* clean wurtzite ZnO(10-10), surface Zn atom (bonded to 3 O, and to N of the adsorbate; 0.1 Å above the adsorbate-free surface's top heavy atom; one of 2 alike) beside the adsorbed product of the step Sn(NMe2)4 → Sn(NMe2)3* + NMe2*, at a coverage of 0.75/nm²: r2SCAN ΔSCF on r2SCAN+rVV10 geometries (remark: its lab check passed, but had no case like this; its calibration, in a metal, may not carry over; the product may have lower forms) binding energy Eb of the zinc 2p3/2 level with respect to the vacuum level of the surface without adsorbates (calibrated to one measured line) 1026.02 eV